Simulation summary

compound; system; method; remark; log10(equilibrium coverage) of the molecularly adsorbed species at 250 °C, as a fraction of sites and with reactions neglected
amorphous SiO2 with 4.1 OH/nm²; 1-hexene adsorbed, supercell area 1.45 nm², p_gas = 10 Pa; transition-state theory on rev-vdW-DF2//r2SCAN+rVV10; "not checked against measurements; one patch of a glass that a learned potential made; the slab has a lower form"; -7.6